Computed values

compound, case, functional, remark, result
bare Ru(0001) surface, "band of the symmetric N-C stretch of CH3 bonded to N (one mode per cell) at the reacting site before the step NMe2* → NMe* + CH3* (earlier: NMe2 is adsorbed alone), simulation cell of 1.0 nm²", r2SCAN+rVV10, -, d_avg of the bonds involved in the stretching mode 1.464 angstrom; Cartesian interatomic force constant along the bond 18.3 eV/Å²
Q³ α-cristobalite SiO2(101) surface (4.9 SiOH nm⁻²), "band of the antisymmetric In-C stretch of CH3 bonded to In (one mode per cell) at the reacting site after the step Hf-O-H* + InMe3 → Hf-O-InMe2* + CH4 (earlier: HfCl4 binds at O-H and loses Cl as HCl, then H2O replaces the grafted group's Cl with OH, releasing HCl (three times)), simulation cell of 1.6 nm²", rev-vdW-DF2, the product may have lower forms, d_avg of the bonds involved in the stretching mode 2.150 angstrom
hydroxylated (0001) surface of α-Al2O3 at a bridging OH coverage of 15.3 nm⁻², "band of the C-C stretch of CH3 bonded to C (one mode per cell) at the reacting site after the step O-SiMe3* + ZnEt2 → O-ZnEt* + SiMe3Et (earlier: SiMe3(NMe2) binds at O-H and loses NMe2 as HNMe2), simulation cell of 1.4 nm²", rev-vdW-DF2, the product may have lower forms, d_avg of the bonds involved in the stretching mode 1.537 angstrom
β-Si3N4(0001) with 6.0 NH2 and 6.0 NH per nm², "band of the Mo-N stretch of N bonded to Mo and Si (mixed with the twist of NH2 bonded to two Si; Si-N stretch of N bonded to Mo and Si; one mode per cell) at the reacting site after the step N-MoF5* + N2H4 → N-MoF4(NHNH2)* + HF (earlier: MoF6 binds at N-H and loses F as HF; one surface proton had also moved), 1.5 nm² cell", rev-vdW-DF2, the product may have lower forms, d_avg of the bonds involved in the stretching mode 1.779 angstrom
hydroxylated (-111)-oriented monoclinic HfO2 surface with 2.3 × 10¹⁴ terminal and 2.3 × 10¹⁴ bridging OH per cm², "band of the O-H stretch of OH bonded to Hf and Zr (one mode per cell) at the reacting site after the step O-H* + ZrCl4 → O-ZrCl3* + HCl, simulation cell of 1.3 nm²", r2SCAN+rVV10, the product may have lower forms, d_avg of the bonds involved in the stretching mode 0.963 angstrom; Cartesian interatomic force constant along the bond 48.6 eV/Å²
"silicon (001) (clean, 2x1 reconstruction)", "band of the As-H stretch of AsH2 bonded to Si (the lower in wavenumber of 2 such; one mode per cell) at the reacting site after the step AsH3(g) → AsH2* + H* (at the two atoms of one dimer (bare Si and bare Sn)), simulation cell of 2.4 nm²", r2SCAN+rVV10, the product may have lower forms, d_avg of the bonds involved in the stretching mode 1.530 angstrom; Cartesian interatomic force constant along the bond 15.6 eV/Å²
amorphous InGaZnO4 with 6.9 OH per nm², "band of the symmetric Si-O stretch of O bonded to Ga and Si (mixed with the bend of OH bonded to Ga and In; Ga-O stretch of O bonded to Ga and Si; one mode per cell) at the reacting site after the step O-H* + O-SiH3* → (O)2SiH2* + H2 (earlier: SiH3(NiPr2) binds at O-H and loses NiPr2 as HNiPr2), 1.2 nm² cell", r2SCAN+rVV10, "one small patch, and a learned potential made the glass; the product may have lower forms", d_avg of the bonds involved in the stretching mode 1.629 angstrom; Cartesian interatomic force constant along the bond 26.4 eV/Å²; portion of the band attributable to the stated motion 43 %